{"formula": "amorphous HfSiO4", "case": "reaction Hf-O + HBr → Hf-Br + H-O of one molecule with one Hf-O bond, at one 2.01 Å bond picked for a low transition state, with the attacked Hf bonded to 6 O, and the leaving O to 1 Si and 1 Hf at an angle of 103° to the bond", "xc": "PBE0-D3(BJ) on r2SCAN+rVV10 geometries", "remark": "a learned potential made the glass", "calculated gap of the cell at Γ (before the molecule comes) [eV]": 6.71}
{"formula": "amorphous-phase GeSe", "case": "reaction Ge-Se + NH3 → Ge-NH2 + H-Se of one molecule with one Ge-Se bond, one typical site, bond length 2.4 Å, attacked Ge bound to 2 Se and 2 Ge, leaving Se bound to 2 Ge with a bond angle of 96°", "xc": "PBE0-D3(BJ) on r2SCAN+rVV10 geometries", "remark": "a learned potential made the glass", "calculated gap of the cell at Γ (before the molecule comes) [eV]": 1.97, "calculated gap of the cell at Γ (with the molecule beside it, before it reacts) [eV]": 1.91}
{"formula": "a-SiO_x with x = 1.75 (simulation cell: Si40O70)", "case": "reaction Si-O + HBr → Si-Br + H-O of one molecule with one Si-O bond, one site chosen for a low TS energy: bond length 1.63 Å, Si under attack bound to 3 O and 1 Si, departing O bound to 2 Si, ∠Si–O–Si = 129°", "xc": "PBE0-D3(BJ) on r2SCAN+rVV10 geometries", "remark": "the glass is a bond-switching model; the highest of 2 saddles", "calculated gap of the cell at Γ (at the transition state) [eV]": 6.49}
{"formula": "amorphous-phase SnO2", "case": "reaction Sn-O + NH3 → Sn-NH2 + H-O of one molecule with one Sn-O bond, breaking one 2.05 Å bond, chosen for its low saddle-point energy, between an attacked Sn with 5 O ligands and a leaving O linking 3 Sn at 106° and 126° to the bond", "xc": "r2SCAN+rVV10", "remark": "a learned potential made the glass; the attacked bond doesn't fully break", "calculated gap of the cell at Γ (at the transition state) [eV]": 1.33, "calculated gap of the cell at Γ (in the product) [eV]": 1.25}
{"formula": "amorphous-phase Hf2Si2O5N2", "case": "reaction Hf-N + HCl → Hf-Cl + H-N of one molecule with one Hf-N bond, at one 2.06 Å bond picked for a low product, with the attacked Hf bonded to 5 O and 1 N, and the leaving N to 1 Si and 2 Hf at angles of 100° and 120° to the bond", "xc": "PBE0-D3(BJ) on r2SCAN+rVV10 geometries", "remark": "a learned potential made the glass; the molecule falls apart with no barrier; the attacked bond doesn't fully break", "calculated gap of the cell at Γ (in the product) [eV]": 5.48}
{"formula": "amorphous-phase Al3O3N", "case": "reaction Al-O + NH3 → Al-NH2 + H-O of one molecule with one Al-O bond, at one 1.78 Å bond picked for a low transition state and for a low product, with the attacked Al bonded to 4 O and 1 N, and the leaving O to 3 Al at angles of 131° and 134° to the bond", "xc": "PBE0-D3(BJ) on r2SCAN+rVV10 geometries", "remark": "a learned potential made the glass; the attacked bond doesn't fully break", "calculated gap of the cell at Γ (at the transition state) [eV]": 5.63, "calculated gap of the cell at Γ (in the product) [eV]": 5.51}
{"formula": "amorphous-phase Ta3N5", "case": "reaction Ta-N + CH3OH → Ta-OCH3 + H-N of one molecule with one Ta-N bond, at one representative 2.04 Å Ta–N bond, attacked Ta coordinated by 6 N, leaving N by 4 Ta at 99°, 112° and 127° to that bond", "xc": "PBE0-D3(BJ) on r2SCAN+rVV10 geometries", "remark": "a learned potential made the glass", "calculated gap of the cell at Γ (before the molecule comes) [eV]": 2.97}
{"formula": "B- and P-doped silica glass with B:P:Si = 3:2:14 (simulated as Si28B6P4O75)", "case": "reaction Si-O + CH3OH → Si-OCH3 + H-O of one molecule with one Si-O bond, for one reaction site picked to give a low-energy transition state, where O joining 1 P and 1 Si at 123° is displaced from Si bonded to 4 O, breaking a 1.66 Å bond", "xc": "PBE0-D3(BJ) on r2SCAN+rVV10 geometries", "remark": "the glass is a bond-switching model; a higher saddle may lie on the way", "calculated gap of the cell at Γ (at the transition state) [eV]": 7.58}
{"formula": "amorphous-phase Si2N2O", "case": "reaction Si-O + H2S → Si-SH + H-O of one molecule with one Si-O bond, single typical site: bond length 1.61 Å, Si under attack with 1 O and 3 N neighbors, departing O with 2 Si neighbors and a bond angle of 163°", "xc": "PBE0-D3(BJ) on r2SCAN+rVV10 geometries", "remark": "a learned potential made the glass; the highest of 2 saddles; a higher saddle may lie on the way", "calculated gap of the cell at Γ (at the transition state) [eV]": 5.24}
{"formula": "amorphous-phase AlN", "case": "reaction Al-N + CH3OH → Al-OCH3 + H-N of one molecule with one Al-N bond, attack at the Al of one AlN4 unit, 1.87 Å bond taken as typical, leaving N shared by 3 Al at 110° and 114° to this bond", "xc": "r2SCAN+rVV10", "remark": "a learned potential made the glass; the molecule splits at another bond first; the attacked bond doesn't fully break", "calculated gap of the cell at Γ (in the product) [eV]": 3.07}
{"formula": "amorphous-phase Ga2O3", "case": "reaction Ga-O + HF → Ga-F + H-O of one molecule with one Ga-O bond, one site chosen for a low-lying TS, d(Ga–O) = 1.79 Å, ∠Ga–O–Ga = 103°, 4 O on the attacked Ga, 2 Ga on the leaving O", "xc": "PBE0-D3(BJ) on r2SCAN+rVV10 geometries", "remark": "a learned potential made the glass; the molecule falls apart with next to no barrier; the attacked bond doesn't fully break", "calculated gap of the cell at Γ (in the product) [eV]": 4.46}
{"formula": "amorphous-phase Zn2SiO4", "case": "reaction Zn-O + H2 → Zn-H + H-O of one molecule with one Zn-O bond, for cleavage of one typical Zn–O bond of length 2.07 Å, Zn center bound to 5 O, departing O bound to 1 Si and 3 Zn, angles at O of 96°, 117° and 121° to the bond", "xc": "PBE0-D3(BJ) on r2SCAN+rVV10 geometries", "remark": "a learned potential made the glass; reducing the cations instead may be far more favourable; a higher saddle may lie on the way", "calculated gap of the cell at Γ (at the transition state) [eV]": 4.49}